{"compound": "an O vacancy with added N near the interface of amorphous SiO2 on amorphous InGaZnO4 (model 2)", "system": "1.7 Å into the amorphous SiO2 from interface 1", "method": "HSE06", "remark": "one site in one model; this method missed its lab check", "transition level above valence band of amorphous InGaZnO4 (+2/+1) [eV]": 0.96, "transition level above valence band of amorphous InGaZnO4 (+1/0) [eV]": 1.45, "transition level above valence band of amorphous InGaZnO4 (0/-1) [eV]": 2.48}